Simulation summary

GGA-PBE gives Al₃Hf₃C₅ (P6₃/mmc) a density of states within about 0.4 eV of the Fermi level of 0.083 states/eV per atom. GGA-PBEsol gives Sr2MoO4 (I4/mmm) (on the lattice of Sr2MnO4) a density of states within about 0.4 eV of the Fermi level of 0.288 states/eV per atom. rev-vdW-DF2 predicts that PbSiCSn (P3m1) has a density of states within about 0.4 eV of the Fermi level of 0.370 states/eV per atom. vdW-DF-cx gives PdPtFeCr (Pmm2) (sheared by +2.25% between the [001] and [010] axes) a density of states within about 0.4 eV of the Fermi level of 0.940 states/eV per atom and a largest spin moment on one atom of 2.874 μB.